DFT results

compound	symmetry	case	functional	remark	result
K2CrAgBr6	Fm-3m	-	revPBE	-	magnetization M 0.3 μB per atom
Sr2TiSnO6	I4/m	-	PBE	-	electron effective mass 0.58 m_0
Cu7InO4	C2/m, No. 12	+3.6% biaxial strain in the (001) plane, other dimensions held	optB88-vdW	-	calculated bandgap 0.8 eV
Sn2GeSiO8	I-4	-	PBEsol	-	second-order elastic constant C33 221.1 GPa; second-order elastic constant C44 38.20 GPa; Hill-averaged Poisson ratio 0.368; longitudinal sound velocity vl (polycrystalline) 6.564 km/s; isotropic aggregate VS 3.002 km/s; θD^el 466.2 K
ordered Ga0.5Al0.5Sb	R3m, No. 160	-	r²SCAN+rVV10	-	calculated minimum direct band gap 0.655 eV
dimagnesium carbide (Mg2C)	Fm-3m, No. 225	-	PBEsol	-	calculated bandgap 0.7 eV
RbCa2AsSe	I-4m2	-	r²SCAN0	-	calculated bandgap 1.8 eV
I4PbSn	R-3m, No. 166	+1% biaxial strain in the (0001) plane	optB88-vdW	-	harmonic mean of the directional hole effective masses 0.871 m_0; strain energy 0.699 meV/atom; mean in-plane stress σ∥ (positive = tensile) 0.253 GPa
ordered Hg0.5Zn0.5	P4/mmm, No. 123	-	r2SCAN	without LO-TO splitting	ω_max(Γ) 90 1/cm
ZrTi2NbSi8	Pm	-1% uniaxial strain along [100]	PBE	-	DOS within ~0.4 eV of EF 0.357 states/eV per atom; strain energy 0.910 meV/atom; axial stress under uniaxial loading (tensile positive) -1.983 GPa
NbO6Sr2Ti	P4/mmm, No. 123	-1.5% biaxial strain in the (001) plane	MACE-MPA-0 (machine-learned potential)	without LO-TO splitting	ω_max(Γ) 719 1/cm
WMo3S8	P-6m2	+2% biaxial strain in the (0001) plane	PET-OMat-S+D3(BJ) (machine-learned potential)	-	strain energy 11.22 meV/atom; mean in-plane stress σ∥ (positive = tensile) 5.028 GPa